An O atom (bonded to N of the surface) of reacted O3 (split into H2NO (with NH2 from the slab, with no bond to the surface) and O2 (on Si)) on α-cristobalite SiO2(101) with a surface NH2 density of 4.9 nm⁻² (surface coverage 0.61 nm⁻²) was studied in PBEsol ΔSCF on r²SCAN+rVV10 geometries (remark: its lab check passed, but had no case like this; one of several forms of this termination; the surface is metastable, as it has a lower form; other products may be lower; less sure, as electrons probably drifted into a level that the hole pulls down), where its core-level O 1s binding energy (from the vacuum level of the adsorbate-free surface, calibrated to one measured line) equals 537.71 eV and its core-level O 1s binding-energy shift (relative to the substrate's own line) equals 1.36 eV.